## RuTa<sub>5</sub> (space group P4/mmm)
MS1 results
density of states within about 0.4 eV of the Fermi level: 0.747 states/eV per atom

## La2Ag4ZnAl3 (space group C222), neutral La-on-Al antisite (5-fold site), 30-atom cell
HSE results
density of states within about 0.4 eV of the Fermi level: 0.508 states/eV per atom

## Sn<sub>4</sub>AgIr<sub>3</sub>Ba<sub>2</sub> (space group C222), bismuth incorporated on the tin sublattice (site 1 of 3), substitution level 1/12
r2SCAN+SOC results
density of states within about 0.4 eV of the Fermi level: 0.641 states/eV per atom

## La2AuGa7 (space group P-4m2), neutral C interstitial, 30-atom cell
r2SCAN+D4 results
density of states within about 0.4 eV of the Fermi level: 0.281 states/eV per atom

## Nb<sub>5</sub>Ta<sub>7</sub> (space group Cmmm)
MS-B86bl results
density of states within about 0.4 eV of the Fermi level: 1.369 states/eV per atom

## anti-CdI2-type Ti2O (space group P-3m1)
vdW-DF3-opt2 results
density of states within about 0.4 eV of the Fermi level: 0.419 states/eV per atom

## MnWV<sub>6</sub> (space group P4/mmm)
GGA-PBEsol results
density of states within about 0.4 eV of the Fermi level: 1.185 states/eV per atom

## Zr3CuAl3Ge2 (space group P-62m), Ga substituting for Ge, 1 in 6
GGA-PBEsol results
density of states within about 0.4 eV of the Fermi level: 0.391 states/eV per atom

## TiMnAgS<sub>4</sub> (space group Imma)
MGGAC results
density of states within about 0.4 eV of the Fermi level: 0.314 states/eV per atom
largest spin moment on one atom: 3.686 μB

## ZnCu<sub>2</sub>IrSc<sub>4</sub> (space group R-3m)
r²SCAN results
density of states within about 0.4 eV of the Fermi level: 0.622 states/eV per atom

## Zr3Nb2MoN6 (space group P-6m2), V substituting for Nb, 1 in 8
r²SCAN results
density of states within about 0.4 eV of the Fermi level: 0.442 states/eV per atom

## CuNiCaSi<sub>2</sub> (space group I-4m2)
r2SCAN+rVV10 results
density of states within about 0.4 eV of the Fermi level: 0.456 states/eV per atom

## Sn<sub>3</sub>Y<sub>10</sub>As<sub>3</sub> (space group P-62m)
r²SCAN results
density of states within about 0.4 eV of the Fermi level: 0.655 states/eV per atom

## Nb<sub>3</sub>S<sub>4</sub> (space group P6<sub>3</sub>/m), copper incorporated on the niobium sublattice, substitution level 1/12
HSE results
density of states within about 0.4 eV of the Fermi level: 0.255 states/eV per atom

## Ba2AgCu (space group P-1)
GGA-PBEsol results
density of states within about 0.4 eV of the Fermi level: 0.735 states/eV per atom

## AgMg<sub>2</sub>GeTe<sub>4</sub> (space group I-42m), neutral magnesium self-interstitial, 32-atom supercell
DFT-LDA results
density of states within about 0.4 eV of the Fermi level: 0.170 states/eV per atom

## Ni2In3 (space group P-3m1), Na substituting for Ni, 1 in 12
DFT-LDA results
density of states within about 0.4 eV of the Fermi level: 0.356 states/eV per atom

## Mg3Hf2TaN6 (space group C2/m)
r²SCAN results
density of states within about 0.4 eV of the Fermi level: 0.160 states/eV per atom

## RuRhAl12 (space group Amm2), neutral Rh-on-Ru antisite, 56-atom cell
HSE03 results
density of states within about 0.4 eV of the Fermi level: 0.285 states/eV per atom

## CsCl-type AlPd, mercury incorporated on the aluminum sublattice, substitution level 1/16
DFT-LDA results
density of states within about 0.4 eV of the Fermi level: 0.328 states/eV per atom

## YRh3B2 (space group P6/mmm)
HSE results
density of states within about 0.4 eV of the Fermi level: 0.307 states/eV per atom

## Ba5TaN4F2 (space group Amm2), neutral N interstitial, 36-atom cell
SOGGA results
density of states within about 0.4 eV of the Fermi level: 0.002 states/eV per atom

## Mo<sub>31</sub>Sr (space group Fm-3m)
r²SCAN results
density of states within about 0.4 eV of the Fermi level: 0.574 states/eV per atom

## TaNbCu2Al2 (space group Amm2)
rev-vdW-DF2 results
density of states within about 0.4 eV of the Fermi level: 0.730 states/eV per atom

## IrMo<sub>3</sub>Ta<sub>4</sub> (space group Pmmm)
vdW-DF3-opt1 results
density of states within about 0.4 eV of the Fermi level: 0.546 states/eV per atom

## Y2Pd6B (space group Fm-3m), Co substituting for Pd, 1 in 24
r²SCAN results
density of states within about 0.4 eV of the Fermi level: 0.390 states/eV per atom

## MgHfZrPd (space group P4mm), Ta substituting for Hf, 1 in 8
GGA-PBEsol results
density of states within about 0.4 eV of the Fermi level: 0.607 states/eV per atom

## Ni<sub>5</sub>Pt<sub>2</sub>Fe<sub>5</sub> (space group C2/m)
BEEF-vdW results
density of states within about 0.4 eV of the Fermi level: 0.899 states/eV per atom
spin polarisation near the Fermi level: -50.04 %
largest spin moment on one atom: 2.757 μB

## Ga<sub>2</sub>Ni<sub>3</sub>Mo (space group P4/mmm)
GGA-PBEsol results
density of states within about 0.4 eV of the Fermi level: 0.682 states/eV per atom

## Nb3TiC2Ge2 (space group P3m1)
DFT-LDA results
density of states within about 0.4 eV of the Fermi level: 0.472 states/eV per atom

## SnZn<sub>5</sub>Y<sub>6</sub> (space group Immm), scandium incorporated on the yttrium sublattice (next to 1 Sn, 6 Y and 7 Zn), x_Sc = 8.33%
r²SCAN results
density of states within about 0.4 eV of the Fermi level: 0.654 states/eV per atom

## SnRh<sub>6</sub>Sb (space group Fm-3m), neutral rhodium vacancy, 32-atom supercell
vdW-DF2 results
density of states within about 0.4 eV of the Fermi level: 1.035 states/eV per atom